First-principles data

formula & space group & system & functional & remark & result \\
\hline
Ni(CO)4* → Ni(CO)3* + CO* on H-precovered, Si-terminated NiSi2(111) (5.2 H/nm²) & - & A = 1.15 nm² & optB88-vdW//rev-vdW-DF2 & the same calculation in rev-vdW-DF2 missed its lab check on clean surfaces' barriers; an adsorbed state may be short-lived & intrinsic activation energy of the surface step, from the adsorbed reactant 0.47 eV \\
2H-MoSe2 (P63/mmc) substitutionally doped with fluorine to 3.2×10²⁰ cm⁻³ (1% of the selenium sites) & - & 3D bulk layered phase, charge-neutral ordered dopants, undoped r2SCAN+rVV10 cell, dopant site with only a mirror plane (m), no spin-orbit & r2SCAN on r2SCAN+rVV10 geometries & not checked against measurements; another form is close in energy, and other methods may prefer it; one dopant per cell can't show mixed charge states & host-band free-carrier count per dopant 0.00 \\
In-Ga-Zn oxide (amorphous, 1:3:6 metal atomic ratio) & - & O atom (bonded to 1 Ga and 3 Zn; 2.76 Å from the defect) at an O vacancy holding two H (charge 0; as two H on metals; the missing O was bonded to 1 Ga and 3 Zn; nearest metals Ga at 1.6 Å, Zn at 2.1 Å, Zn at 2.2 Å, Zn at 2.7 Å and Zn at 3.4 Å) & r²SCAN & not checked against measurements; a learned potential made the glass; with the core hole its sign may differ & initial-state ΔBE(O 1s) vs. the O mean in the defect-free film 0.55 eV; initial-state contribution to the O 1s binding energy shift, referenced to the same atom with no defect present 0.25 eV \\
Al3Ti & I4/mmm & vacancy-mediated Bi diffusion, substitutional on the Al site, paired with V_Al & optB86b-vdW on r2SCAN geometries & not checked against measurements; an upper bound; activation energies built on it missed their lab check & migration energy in the (001) plane 0.88 eV; upper bound on the 3D migration barrier 1.61 eV; highest transition-state energy among the impurity hops, referenced to the ground-state impurity–vacancy complex 0.47 eV \\
Si3N4 on the polar faces of GaN & - & N atom (bonded to 2 Si at 1.73 to 1.74 Å and 1 Ga at 1.88 Å; 0.0 Å from the defect's centre; 1.1 Å into the amorphous Si3N4 from the interface at the Ga face (0001) of GaN) at an N dangling bond (backed by two Si and one Ga) (charge -1; 1.1 Å into the amorphous Si3N4 from the interface at the Ga face (0001) of GaN) in a stack & r2SCAN ΔSCF on HSE06 geometries & atoms' shifts narrowly missed their lab check; one small model of the interface & change in the same atom's N 1s binding energy on introducing the defect -2.29 eV \\
amorphous In-Ga-O with In:Ga = 1:1 & - & O atom (neighbours Ga at 1.90 Å (which has 4 O), Ga at 1.94 Å (4 O), Ga at 2.03 Å (6 O), In at 2.38 Å (6 O); 3.9 Å from the defect) at an O vacancy (charge +2; the missing O was bonded to 3 Ga; nearest metals Ga at 2.2 Å, Ga at 2.2 Å, Ga at 2.8 Å, Ga at 2.9 Å and Ga at 3.5 Å), smeared by 1 eV, energy axis anchored to the peak position measured for ZnO & r2SCAN with a full core hole & not checked against measurements; a learned potential made the glass & O K-edge absorption cross section at the 1st of 2 peaks 1.46 Mb; X-ray absorption cross-section σ at the 2nd of 2 O K-edge peaks 0.93 Mb \\
interfacial N dangling bond backed by two Si and one Al, with F added, in Si3N4 on the polar faces of Al0.25Ga0.75N & - & amorphous Si3N4 on Al0.25Ga0.75N(0001) (metal polarity), interface 1, 1.1 Å into the Si3N4 & HSE & one site in one model; a lower structure may be missing; the passivant doesn't stay bonded at the defect; the defect moves or rebonds away from this site; this method missed its lab check & (-1/-2) charge transition level above the VBM of Al0.25Ga0.75N 1.89 eV \\
aqueous In(OH)2(H2O)-NH2 + HBr reaction (In–N cleavage, InN cluster model) & - & 3 additional explicit water molecules, 1 M preassociated etchant, incoming ligand binds to the metal first & ωB97M-V/C-PCM//B3LYP-D4 & this method missed its lab check; the metal has fewer neighbors than in many solids, so may react far more easily than its film; the metal may hold too few waters; ωB97M-V's barriers on metals are below measured ones & free energy of activation ΔG_act (25 °C, max. rise from reactants or any prior minimum) 50.2 kJ/mol; log10 of the Eyring rate constant per bond (s⁻¹) at 25 °C and 1 M preassociated etchant 4.0 \\
Pt & Fm-3m & S hopping between interstitial positions & r2SCAN+rVV10 on rescaled r2SCAN geometries & not checked against measurements; run without spin, though r2SCAN would give the crystal moments; the small cell strains the interstitial, raising its energy; the small cell strains the saddle, raising its energy & classical energy barrier to three-dimensional migration (no ZPE) 0.96 eV; 3D diffusion barrier with r2SCAN zero-point correction 0.93 eV \\
bare α-quartz SiO2(0001), closed by siloxane bridges & - & band of the symmetric Hf-N stretch of N bonded to two C and Hf (mixed with the rock of CH3 bonded to C; one mode per cell) at the reacting site after the step Hf(NEtMe)4 → Hf(NEtMe)3* + NEtMe*, simulation cell of 1.4 nm² & r2SCAN+rVV10 & not checked against measurements; the product may have lower forms & surface-normal component of the infrared intensity per cell 5.6 km/mol \\
the reaction CH3N(CH)CH2CH(CH3)O* + O* → CH3N(C)CH2CH(CH3)O* + OH* on Ni(111) & - & - & harmonic transition-state theory on rev-vdW-DF2 & this method missed its lab check on barriers; only an estimate, as no saddle converged & log10(k_f/s⁻¹) at 200 °C, per site at unit coverages 7.8; log10(k_f/s⁻¹) at 300 °C, per site at unit coverages 8.8; log10(k_f/s⁻¹) at 400 °C, per site at unit coverages 9.6; log10 of the reverse rate constant in s⁻¹ at 300 °C, per site at unit coverages 3.9 \\
m-HfO2 & - & La–Zr defect pair (La(Hf)–Zr(Hf)), charge -1, atom: Zr with 7 O at 1.97 to 2.26 Å, part of the defect & PBEsol ΔSCF on r2SCAN geometries & such values missed their lab check, which had only other elements & Zr 3d XPS chemical shift vs. Zr on the Hf site (q = 0) -0.34 eV \\
2H-MoS2 & - & vacancy–H defect pair (V(S)–H(i)), 2H polytype, at the measured lattice, charge -1, C3v symmetry, local vibrational mode: the 2nd highest of 2, 2-fold degenerate & r²SCAN & - & proportion of the vibrational mode's kinetic energy localised on the hydrogen of the defect 0.97 \\
Si_db + O (site back-bonded to three Si) near the interface of an Al2O3 film on a Si(001) substrate & - & 0.9 Å below the upper Al2O3/Si(001) interface (interface 1), in the Si & HSE & one site in one model; the passivant also bonds to other atoms & total spin magnetic moment (q = -1) 0.00 μB; distance from the O atom to its nearest bonded neighbor, Si, in the -1 charge state 1.591 Å; atomic charge of O in the intrinsic atomic orbital basis, charge state -1 -0.90 e \\
amorphous Ga-Zn-O with Ga:Zn = 1:2 & - & O atom (neighbours Ga at 1.92 Å (which has 4 O), Ga at 1.93 Å (4 O), Zn at 1.94 Å (3 O); 2.93 Å from the defect) at an O vacancy holding one H (charge +1; as H on metal; the missing O was bonded to 1 Ga and 3 Zn; nearest metals Ga at 1.9 Å, Zn at 2.0 Å, Zn at 2.5 Å, Zn at 2.6 Å and Zn at 3.5 Å) & r²SCAN & such values missed their lab check; a learned potential made the glass & ¹⁷O QCC (C_Q) 3.94 MHz; EFG asymmetry parameter η 0.47 \\
substitutionally Ti-doped Σ5 (310)[001] symmetric tilt GB in fcc Cu & - & one Ti per 0.20 nm² of grain boundary, 0 K tensile test along the boundary normal without Poisson contraction, 40-site bicrystal, smallest width 3.6 Å, boundary separation 12 Å, strain referenced to the pristine bicrystal length, tensile positive & r²SCAN & - & axial stress at an applied strain of 0% -1.3 GPa; axial stress at an applied strain of 3% 4.2 GPa; axial stress at an applied strain of 6% 9.0 GPa; axial stress at an applied strain of 9% 13.1 GPa; axial stress at an applied strain of 12% 16.3 GPa; axial stress at an applied strain of 15% 18.6 GPa \\
In-Ga-Zn oxide (amorphous, 5:1:3 metal atomic ratio) & - & In atom (bonded to 6 O at 2.03 to 2.47 Å), non-defective cell, melt-quench realization 6 & HSE06 on r2SCAN geometries & such values missed their lab check, which had only other elements; a learned potential made the glass & C_Q (e²qQ/h) of ¹¹⁵In -284 MHz \\
perovskite BaZrO3 with 1 Na for Ba and 1 F for O in 8 formula units & - & lowest arrangement found, stress-free, space group Amm2, pseudocubic axes a ≤ b ≤ c & GGA-PBEsol & the same calculation in PBEsol on the r2SCAN+rVV10 structure missed its lab check; its symmetry isn't settled & a-axis high-frequency permittivity ε_∞ 4.82; high-frequency dielectric constant along b 4.82; high-frequency dielectric constant along c 4.68 \\
interstitial B at the coincidence interface of C54 TiSi2(001) with N-terminated wurtzite AlN(000-1) & - & 1 solute per 0.79 nm², 4:9 surface-cell coincidence, twist 0.1°, AlN strain 2.5% and 1.9%, axes set so that a < b < c & RPBE & not checked against measurements; an idealized interface, with no sites tried inside the AlN & E_seg at the most stable site, relative to a bulk TiSi2 interstitial site (negative = bound) -1.81 eV \\
ferroelectric TaLiO3 & - & interstitial Ag atom & HSE & a lower state may be missing; a further charge may be stable; the guest may have taken a host atom's site; this method missed its lab check & lowest stable defect charge state 0.00 e \\
monoclinic HfO2, space group P21/c, with Y on 12.5% and W on 6.25% of cation sites & - & no applied stress, one SQS realization with cell contents Hf26Y4W2O64 & GGA-PBEsol & not checked against measurements & min(a_pc, b_pc, c_pc) 5.127 Å; b_pc (a_pc ≤ b_pc ≤ c_pc) 5.199 Å; largest pseudocubic lattice parameter 5.287 Å \\
hafnium interstitial in amorphous W39Si23N38 & - & relaxation started from the biggest holes in the network, averaged over sites & RPBE on r2SCAN geometries & not checked against measurements; a learned potential made the glass; the glass settled further at some sites; an estimate, as the glass settled further at some sites & solution energy referenced to bulk Hf -1.58 eV \\
Nb diffusion along the Σ17 (530)[001] symmetric tilt grain boundary in bcc Mo & - & - & RPBE & the same calculation in r2SCAN missed its lab check & energy of the segregated solute minus that at its most stable site in bulk Mo -0.17 eV \\
In-Ga-Zn oxide (amorphous, 3:1:1 metal atomic ratio) & - & Zn atom (bonded to 4 O; 3.73 Å from the defect) at interstitial H (charge -1; as a hydroxyl; nearest metals Ga at 2.4 Å, Ga at 2.4 Å, In at 3.0 Å, In at 3.0 Å and Zn at 3.3 Å) & LAK on r2SCAN geometries & such values missed their lab check; a learned potential made the glass; metals trap two of the electrons, and in HSE06 such forms are almost never as stable as charge +1; includes a lasting rearrangement of the glass & ⁶⁷Zn quadrupole coupling C_Q (eQV_zz/h) -13.1 MHz \\